Simulation summary

According to DFT-PBEsol, a sheet of WTe2 (-1.6% biaxial strain in its plane) has a density of states within about 0.2 eV of the Fermi level of 0.185 states/eV per atom, an energy relative to the unstrained cell of 8.573 meV/atom and a mean in-plane stress, positive in tension of -2.404 N/m. According to DFT-PBEsol, Cr3Si-type AlNb$_3$ (-0.5% biaxial strain in the (110) plane) has a density of states within about 0.2 eV of the Fermi level of 1.390 states/eV per atom and a mean in-plane stress, positive in tension of -0.270 GPa. At the DFT-PBE level, wilkmanite (Ni3Se4) (C2/m) (+4.5% biaxial strain in the (010) plane, other dimensions held) shows a density of states within about 0.2 eV of the Fermi level of 0.673 states/eV per atom, an energy relative to the unstrained cell of 33.98 meV/atom and a mean in-plane stress, positive in tension of 6.333 GPa. According to DFT-PBEsol, Ni2GeSi (P21) (-1.6% biaxial strain in the (001) plane) has a density of states within about 0.2 eV of the Fermi level of 0.372 states/eV per atom, an energy relative to the unstrained cell of 2.781 meV/atom and a mean in-plane stress, positive in tension of -2.203 GPa.